## zircon-type ZrSiO4, nearest-neighbor V(O)–P(Si) pair, charge 0, spin 1/2, about Cs symmetry, nucleus: Zr with 7 O at 2.15 to 2.29 Å, with the most spin
HSE06 results
local spin population from Voronoi analysis: 0.483 electrons
site-projected net spin of s character (PAW sphere): 0.048 electrons
p contribution to the site's PAW-sphere spin magnetisation: 0.002 electrons
integrated d spin density inside the atomic PAW sphere: 0.341 electrons
f-electron spin density integrated over the atomic PAW sphere: 0.001 electrons

## an extra Na atom in amorphous Ta39Al14N47, relaxed from the largest voids, mean over sites
r²SCAN results
remark: a learned potential made the glass
q_Bader(Na) at the lowest-barrier saddle point: 0.82 e
QTAIM atomic volume of Na at the saddle point of the hop with the smallest migration barrier: 6.7 Å3
Na magnetic moment at the saddle point of the easiest hop: 0 μ_B
minimum Na–neighbour separation at the saddle point of the most facile hop: 2.23 Å

## subsurface interstitial H beneath the ferromagnetic Ni(111) surface, the most weakly bound atom of an adsorbed layer of 10.5 H atoms/nm² (5 per cell), with the others left on the surface, most stable site up to 2.15 Å deep
RPBE on rescaled rev-vdW-DF2 geometries results
remark: the same calculation in rev-vdW-DF2 missed its lab check on pure metals
energy relative to adsorbed H: 0.54 eV

## antimonselite (Sb2Se3), Ge(Se) defect, on the 4c site with 3 Sb neighbours at a mean 2.87 Å
r2SCAN+rVV10 with HSE06 band edges results
zero-phonon transition energy for hole capture by the q = +3 defect: 0.75 eV
reorganisation energy λ for hole capture by a centre of charge +3: 0.41 eV
mean energy of the phonons coupled to hole capture by a centre of charge +3: 14 meV
Huang–Rhys factor (lower bound) for hole capture in the +3 charge state: 29.3
classical activation barrier to radiationless hole capture at a centre of charge +3: 0.07 eV

## bilayer of HfSSe (Se-Hf-S from the bottom) on GaSe midway between AbbA BcA and AbbA CaB stacking, sites lettered from the bottom, anions in capitals, strained to a common lattice
rev-vdW-DF2 results
remark: not checked against measurements; sensitive to the choice of valence shells
energy difference from the AbbA BcA-stacked bilayer: 19.35 meV per unit cell
spacing of the atomic planes bounding the van der Waals gap: 3.262 Å

## bare Ru(0001), band of the antisymmetric C-H stretch of CH2 bonded to O and Ru (one mode per cell) at the reacting site after the step OMe* → H2C=O* + H* (earlier: OMe is adsorbed alone), 1.0 nm² cell
rev-vdW-DF2 results
remark: such values missed their lab check in r2SCAN+rVV10; the product may have lower forms
wave number (harmonic): 2965 cm⁻¹

## AlN, nearest-neighbor V(Al)–Si(Al) pair, charge 0, spin 1, about C1 symmetry, nucleus: Al with 4 N at 1.87 to 1.90 Å, 1.87 Å from the atom with the most spin
HSE06 results
remark: the isotropic part lacks core polarization
principal ²⁷Al hyperfine coupling of smallest magnitude: -13.2 MHz
intermediate-magnitude principal value of the ²⁷Al hyperfine tensor: -14.6 MHz
largest-magnitude principal component of A(²⁷Al): -14.9 MHz

## m-ZrO2, nearest-neighbor V(O)–Ti(Zr) pair, charge +1, spin 1/2, on the O site with 3 Zr at a mean 2.09 Å, about C1 symmetry, nucleus: Ti with 6 O at 1.95 to 2.33 Å, part of the defect and with the most spin
DD-PBE0 on HSE06 geometries results
remark: transition-metal guests' couplings missed their lab check; much of the isotropic part may be the PAW potential's error; the orbital term is left out, and may be large
isotropic hyperfine parameter a for ⁴⁷Ti: 24.5 MHz

## PbZrO3 (Pbam, no. 55), Re(Pb) defect, on the 4h site with 8 O neighbours at a mean 2.73 Å, with the pure elements as reservoirs
rev-vdW-DF2 with HSE06 band edges results
remark: not checked against measurements
defect formation energy at mid-gap: 2.70 eV
stable charge state q at midgap EF: 3 e

## monoclinic HfO2 (P2_1/c, no. 14), nearest-neighbor Zr(Hf)–Ti(Hf) pair, charge -2, spin 1, about C1 symmetry, nucleus: O with 3 Hf at 2.09 to 2.18 Å and 1 Ti at 2.29 Å, 2.29 Å from the atom with the most spin
HSE06 results
a_iso(¹⁷O): 1.75 MHz
¹⁷O anisotropic hfi parameter (A∥ − a)/2: 0.47 MHz
¹⁷O quadrupole coupling constant: -0.56 MHz
quadrupole asymmetry parameter: 0.83
local spin population from Voronoi analysis: 0.028 electrons
site-projected net spin of s character (PAW sphere): -0.001 electrons

## non-crystalline Ga-Zn oxide of metal composition Ga:Zn = 1:1, Ga atom (bonded to 4 O at 1.81 to 1.88 Å) (the higher in coupling of 2 such), defect-free, quenched sample 7
r2SCAN with semicore states results
remark: such values missed their lab check; a learned potential made the glass
NQCC C_Q for Ga-71: 18.2 MHz

## CoCp(CO)2 adsorbed on Si-terminated CoSi2(111) precovered with 3.4 (Cp) per nm², 1.49 nm² cell
rev-vdW-DF2 results
remark: this method missed its lab check on clean surfaces; the search may have missed a lower arrangement of the layer; it binds differently on the clean surface
change in adsorption energy relative to the clean surface (positive = weaker binding): 0.68 eV

## beta-Ga2O3, nearest-neighbor In(Ga)–Be(Ga) pair, charge 0, spin 1/2, on the Ga site with 4 O at a mean 1.84 Å and the Ga site with 6 O at a mean 2.00 Å, about C1 symmetry, nucleus: Ga with 6 O at 1.91 to 2.10 Å, 2.1 Å from the atom with the most spin
DD-PBE0 on HSE06 geometries results
remark: the isotropic part lacks core polarization
A_iso(⁶⁹Ga): -43.2 MHz
axial hyperfine coupling constant b of ⁶⁹Ga (with A∥ = a + 2b): -0.53 MHz

## interstitial O near the interface of orthorhombic Hf0.5Zr0.5O2(100) on amorphous SiO2, 1.2 Å into the amorphous SiO2 from interface 1, bonded to 1 O + 1 Si at charge +2, bonded to 1 Hf + 1 Si at charge -2
HSE06 results
remark: one site in one model; includes a wider rearrangement of the stack; the defect moves or rebonds away from this site; its depth differs with its charge; this method missed its lab check
U_eff (q = +1): 1.12 eV
U_eff (q = 0): 0.96 eV

## reaction WO2Cl2* + Si* → WO2Cl* + SiCl* on Si-terminated tetragonal WSi2(112) precovered with 12.9 O per nm², 1.24 nm² cell
r2SCAN+rVV10//rev-vdW-DF2 results
remark: this method puts whole depositions too far uphill; the surface itself rearranges; an adsorbed state may be short-lived; it may split as it lands; the layer rearranges into a higher form than its reference, and a lower one may exist; may include a further rebuilding of the surface
reaction energy with each species adsorbed separately: -1.49 eV

## pristine α-quartz SiO2(0001) reconstructed to close the surface with siloxane bridges, reaction GaMe3 → GaMe2* + Me* (dissociative adsorption), 1.44 nm² cell
RPBE//r2SCAN+rVV10 results
remark: r2SCAN+rVV10 missed its lab check on barriers; another bond may react more easily; may be largely strain
reverse barrier: 0.14 eV